Computed values

[r²SCAN+D3(BJ)] (101) CaMg5La4 surface [P4/mmm], 15.4 Å thick film: DOS within ~0.2 eV of E_F = 0.973 states/eV per atom
[N12] Ag4Al3, (100)-oriented slab, ≈11-Å-thick layer, film plane {211} in the underlying cubic frame, outermost Ag exchanged for Li: DOS within ~0.2 eV of E_F = 0.301 states/eV per atom
[r²SCAN] Zr3N2 [R3m], (11-20) surface, 9.6 Å film: DOS within ~0.2 eV of E_F = 0.653 states/eV per atom
[DFT-LDA] Ni6SnTeSe [I4mm], (100) surface, 3.7 Å film: DOS within ~0.2 eV of E_F = 1.184 states/eV per atom
[GGA-PBEsol] (110) CoPtNi2Al4 surface [P4mm], 10.2 Å thick film: DOS within ~0.2 eV of E_F = 0.495 states/eV per atom, electron spin polarization in an energy window around E_F = -6.69 %, largest on-site spin moment = 0.454 μ_B
[WC] (001) BaPdGe surface [P2_13], 6.7 Å thick film: DOS within ~0.2 eV of E_F = 0.526 states/eV per atom
[GGA-PBEsol] Mg2CuAl [P63/mmc], (11-20) surface, 10.9 Å film: DOS within ~0.2 eV of E_F = 0.350 states/eV per atom
[DFT-LDA] (110) Ta5Pd surface [P4/mmm], 4.6 Å thick film: DOS within ~0.2 eV of E_F = 1.242 states/eV per atom
[GGA-PBEsol] (10-10) Zr3Co2PdAl3 surface [P-62m], 6.0 Å thick film: DOS within ~0.2 eV of E_F = 1.052 states/eV per atom
[GGA-PBEsol] Hf6ZnSn2, (10-10) film, about 13 Å thick (on the ordered crystal's own axes) (remark: doubtful: the average over energy may be far from the value at the Fermi level itself, and can even change the other way): DOS within ~0.2 eV of E_F = 1.052 states/eV per atom
[optB86b-vdW] (100) CdSn4Te5 surface [I4/m], 19.7 Å thick film: DOS within ~0.2 eV of E_F = 0.121 states/eV per atom
[GGA-PBEsol] HfCu4Zn4 [I4/mmm], (100) surface, 16.8 Å film: DOS within ~0.2 eV of E_F = 0.373 states/eV per atom
[DFT-LDA] YNbSi [P4/nmm]: DOS within ~0.2 eV of E_F = 1.050 states/eV per atom
[DFT-LDA] (110) NbRu2Al surface [P4/mmm], 8.7 Å thick film: DOS within ~0.2 eV of E_F = 0.572 states/eV per atom
[AM05] (100) PdAuAg4 surface [C2/m], 12.8 Å thick film: DOS within ~0.2 eV of E_F = 0.300 states/eV per atom
[r²SCAN] Zr2Ge, (100)-oriented slab, t ≈ 8 Å, outermost Ge atoms replaced with Si: DOS within ~0.2 eV of E_F = 1.149 states/eV per atom
[GGA-PBEsol] (110) Pd2Cu2Sn surface [C2/m], 10.1 Å thick film (remark: doubtful): DOS within ~0.2 eV of E_F = 0.427 states/eV per atom
[HSE] YGeS [P4/nmm], (101) surface, 10.3 Å film (remark: doubtful): DOS within ~0.2 eV of E_F = 0.149 states/eV per atom
[HSE] Fe2Pt, (001)-oriented slab, t ≈ 11 Å, outermost Fe atoms replaced with Co: DOS within ~0.2 eV of E_F = 0.315 states/eV per atom, electron spin polarization in an energy window around E_F = -21.14 %, largest on-site spin moment = 3.417 μ_B
[HSE] (100) ScTiIr surface [Pnma], 9.7 Å thick film: DOS within ~0.2 eV of E_F = 0.611 states/eV per atom
[r²SCAN+SOC] InAuAs2 [C2/m]: DOS within ~0.2 eV of E_F = 0.217 states/eV per atom, average Fermi velocity = 9.251 10⁵ m/s
[HISS] (110) Hf3Se4 surface [C2/m], 13.7 Å thick film: DOS within ~0.2 eV of E_F = 0.285 states/eV per atom
[GGA-PBEsol] (110) V3Ir surface [Fm-3m], 10.5 Å thick film: DOS within ~0.2 eV of E_F = 0.930 states/eV per atom
[r²SCAN+SOC] (010) Nb8Ir surface [Fmmm], 9.7 Å thick film: DOS within ~0.2 eV of E_F = 0.925 states/eV per atom